DFT results

Q: What does DFT (LDA) give for a neutral Ca-on-Pt antisite in CaPt4P2 [P42/mnm] (supercell of 28 atoms)?
A: The density of states within about 0.4 eV of the Fermi energy is 0.426 states/eV per atom.

Task: estimate the BLYP result for TaMoAs2 [P-3m1].
Answer: density of states within about 0.4 eV of the Fermi energy 0.471 states/eV per atom

Task: estimate the optB88-vdW result for Lu replacing Hf in ordered Hf0.5Ti0.5Te2 [P2/m] (1/4 substitution).
Answer: density of states within about 0.4 eV of the Fermi energy 0.383 states/eV per atom

Task: estimate the DFT-PBEsol result for Mg replacing W in WC-type tungsten mononitride (1/18 substitution).
Answer: density of states within about 0.4 eV of the Fermi energy 0.459 states/eV per atom

Task: estimate the r2SCAN-L result for V substituting for Ti in B11 TiAg [P4/nmm] (1 in 16).
Answer: density of states within about 0.4 eV of the Fermi energy 0.660 states/eV per atom

Q: What does DFT-HSE06 give for P replacing As (site 1 of 3) in Sr2AuCu3As4 [P-4m2] (1/16 substitution)?
A: The density of states within about 0.4 eV of the Fermi energy is 0.282 states/eV per atom.

Task: estimate the DFT-PBEsol result for a neutral H interstitial in Mn3Al4 [I4/mmm] (supercell of 35 atoms).
Answer: density of states within about 0.4 eV of the Fermi energy 0.659 states/eV per atom, spin polarization around the Fermi energy -27.45 %, net spin magnetisation per cell 1.563 μ_B and maximum spin magnetic moment on a single atom 1.127 μ_B

Q: What does DFT-r2SCAN give for Sn replacing Ga (next to 4 N) in Ga3Al2N4P [Cm] (1/9 substitution)?
A: The density of states within about 0.4 eV of the Fermi energy is 0.110 states/eV per atom.

Q: What does DFT-r2SCAN give for La2PdCu3As4 [C222]?
A: The density of states within about 0.4 eV of the Fermi energy is 0.299 states/eV per atom.

Task: estimate the DFT-PBEsol result for Ge replacing Co in cobalt distannide [I4/mcm] (1/8 substitution).
Answer: density of states within about 0.4 eV of the Fermi energy 0.566 states/eV per atom

Task: estimate the DFT (LDA) result for Sc substituting for Mo in α-MoB2 [P6/mmm] (1 in 8).
Answer: density of states within about 0.4 eV of the Fermi energy 0.432 states/eV per atom

Task: estimate the DFT-PBEsol result for a neutral In-on-Pd antisite (site 1 of 4) in Pd9CuIn2 [P4/mmm] (supercell of 24 atoms).
Answer: density of states within about 0.4 eV of the Fermi energy 0.753 states/eV per atom

Task: estimate the DFT-PBEsol result for Gd replacing Nb in cubic perovskite BaNbO3 (1/7 substitution).
Answer: density of states within about 0.4 eV of the Fermi energy 0.223 states/eV per atom, spin polarization around the Fermi energy -1.35 %, net spin magnetisation per cell 6.949 μ_B and maximum spin magnetic moment on a single atom 6.799 μ_B

Q: What does SOGGA11 give for a neutral H interstitial in Ti6Ga2C [P-62m] (27-atom cell)?
A: The density of states within about 0.4 eV of the Fermi energy is 0.802 states/eV per atom.

Q: What does DFT-HSE06 give for Rh2Au3Zn4 [P-3m1]?
A: The density of states within about 0.4 eV of the Fermi energy is 0.202 states/eV per atom.

Task: estimate the DFT-HSE06 result for SnGe5 [P-3m1].
Answer: density of states within about 0.4 eV of the Fermi energy 0.090 states/eV per atom